DFT results

Calculations on Ga<sub>3</sub>N<sub>3</sub>OZn (P1) with r2SCAN+rVV10 yield a bulk modulus of 184 GPa.

Calculations on I<sub>6</sub>NaVW (P4<sub>2</sub>/m) with r2SCAN+U+rVV10 yield a volumetric mass density of 5.38 g/cm^3 and a formation energy ΔE<sub>cp</sub> relative to the most competing phases of 88 meV atom⁻¹.

With r²SCAN, we obtain for Cr<sub>2</sub>GaGe (I4/mmm) a maximum on-site magnetic moment of 3.26 Bohr magnetons, a net magnetization of 0.00 T, a magnitude of the spin polarisation P at the Fermi energy of 0.00 % and an E(lowest non-FM order) − E(FM) of -121 meV per magnetic atom.

With r²SCAN, we obtain for the (112) face of GaIr<sub>2</sub>Mn<sub>4</sub>Os (P4/mmm) a γ<sub>surf</sub> of 2.00 J/m2.

Calculations on CaCl<sub>6</sub>Gd<sub>4</sub>KO<sub>5</sub>Y (P3) with r²SCAN (remark: the magnetic order is undecided) yield a net magnetization of 0.00 μB/atom.

Calculations on CaBi2SnO8 (P-1) with r²SCAN yield a calculated band gap E<sub>g</sub> of 0.50 eV.

Calculations on CrGaMoTe<sub>4</sub> (P3m1) with r2SCAN+rVV10 (remark: the magnetic order is undecided) yield a net magnetization of 0.14 μB/atom.

Calculations on AlPSc (Immm) with r2SCAN+rVV10 yield a net magnetization of 0.00 μB/atom.